GaN (at 1.5 GPa) was studied in LDA, where its H − H(P63/mmc) equals -493.6 meV/atom.